Computed values

MACE-MPA-0 (machine-learned potential) run on Ta2MoSiC4 (P3m1) (remark: without LO-TO splitting) finished: highest-frequency Γ mode without LO–TO splitting = 584 cm⁻¹
GGA-PBEsol run on Ba2PdS (R-3m) (remark: without LO-TO splitting) finished: highest-frequency Γ mode without LO–TO splitting = 173 cm⁻¹